DFT results

| Compound | Symmetry | Case | Theory | Remark | E_surf [J/m²] |
|---|---|---|---|---|---|
| NaFe(CO3)(SeO3) | R3 | (01-12) surface | r2SCAN+U+rVV10 | - | 0.48 |
| Sb8Te3 | R-3m, No. 166 | (01-18) face | r2SCAN+D4 | - | 0.43 |
| ZnZr8N4 | I4/m, No. 87 | (310) face | r²SCAN | - | 1.75 |
| Mn7Si2B6 | I-4m2, No. 119 | (001) face | r²SCAN | - | 1.93 |
| Hg2ScIn3Sn2S12 | C2/m | (10-1) surface | r2SCAN+rVV10 | - | 0.50 |
| SrCdSn | P-62m, No. 189 | (11-21) face | r²SCAN | - | 0.66 |
| 3R-tungsten(IV) sulfide | R3m, No. 160 | (11-20) face | r2SCAN+D4 | - | 2.20 |
| hexagonal antiperovskite Ba3SbN | - | (11-20) face | r2SCAN+rVV10 | - | 0.70 |
| Li2CuSbS4 | I-42m, No. 121 | (101) face | r²SCAN | may be polar | 0.54 |
| YSc2Ge6SbTe12 | C2/m, No. 12 | (001) face | r2SCAN+rVV10 | may be polar | 0.45 |
| Na3Ta7N12 | C2/m, No. 12 | (13-3) face | r²SCAN | - | 1.03 |
| YPd4HgCd | Cmmm, No. 65 | (010) face | LDA | - | 1.20 |
| potassium orthomolybdate | C2/m, No. 12 | (11-1) face | r²SCAN | - | 0.28 |
| SbC2N2F5 | Cmcm | (021) surface | r2SCAN+rVV10 | - | 0.16 |
| V7Te10 | C2/m, No. 12 | (40-1) face | r2SCAN+rVV10 | - | 0.80 |
| AlZrTe2 | P-3m1, No. 164 | (01-11) face | r²SCAN | - | 0.07 |
| GaS2 | P-1, No. 2 | (010) face | r2SCAN+rVV10 | - | 0.15 |
| B2 iron rhodium | - | (111) face | r²SCAN | - | 2.40 |
| ScHf5Pd16Si7 | P4/mmm | (001) surface | r²SCAN | - | 1.83 |
| Y2AgSi3 | P6/mmm | (11-21) surface | r²SCAN | - | 1.20 |
| LaSc3Ge2 | P4/nmm, No. 129 | (001) face | r²SCAN | - | 0.63 |
| GaHfV2N2 | P63/mmc, No. 194 | (10-10) face | r²SCAN | - | 1.62 |
| Mn13Ge2I24 | P-3, No. 147 | (0001) face | r2SCAN+U+rVV10 | - | 0.11 |
| TiMo3C4 | Pm, No. 6 | (201) face | r²SCAN | - | 2.26 |